When the (0001) surface of Bi2SnSe4 (R-3m) is calculated with HSE06, as a correction to r2SCAN+rVV10, the ionisation energy by HSE06 at the most stable face is 5.70 eV and the electron affinity by HSE06 is 4.96 eV.